Simulation summary

transition-state theory on optB88-vdW//r2SCAN+rVV10 (no better than guessing on published processes) gives the initial uptake of Mo(CO)6 with no inhibitor on bare Mo(110) versus α-cristobalite SiO2(101) with 4.9 OCH3 per nm² (precursor at 10 Pa) (remark: r2SCAN+rVV10 missed its lab check on sticking probabilities; first steps on ideal surfaces, not a film's selectivity; this approach missed its lab check on selectivity; uptake on Mo(110) may be too high; uptake on methoxylated cristobalite may be too low) a log10 of the uptake rate on Mo(110) over that on methoxylated cristobalite (150 °C) of 13.6, a log10 of the uptake rate on Mo(110) over that on methoxylated cristobalite (250 °C) of 11.8 and a log10 of the uptake rate on Mo(110) over that on methoxylated cristobalite (350 °C) of 10.6.